{"formula": "melt-quenched amorphous Si0.77P0.23O2.12", "xc": "DFT-r2SCAN", "remark": "a learned potential made the glass", "static dielectric constant": 4.09}
{"formula": "melt-quenched amorphous B0.44Zn0.39P0.17O1.48", "xc": "DFT-r2SCAN", "remark": "a learned potential made the glass", "static dielectric constant": 7.26}